Simulation summary

| formula | symmetry | system | functional | result |
|---|---|---|---|---|
| CGe2Si5 | P3m1 | shear strain of +0.75% between the [11-20] and [1-100] directions | DFT-r2SCAN | calculated bandgap 0.00 eV |
| SrCuGe | P6_3/mmc | +1.6% equibiaxial strain in (11-20) | BEEF-vdW | average DOS within approximately ±0.2 eV of the Fermi level 0.806 states/eV per atom; strain energy 2.797 meV atom⁻¹; mean biaxial stress (tension positive) 1.258 GPa |
| In3Ga2Al2Sb7 | I-4m2 | - | DFT-PBEsol | lowest zone-centre optic mode frequency (negative when imaginary) 29.81 cm^-1; Tr(κ_L)/3 at 300 K 8.998 W/mK; phonon thermal conductivity κ_ph in the plane normal to c at 300 K 10.69 W/mK; isotropic average of the lattice thermal conductivity tensor at 300 K in the absence of isotopic disorder 9.060 W/mK |
| Zn5S3SeTe | R3m | - | r2SCANh+SOC | calculated minimum direct band gap 1.014 eV |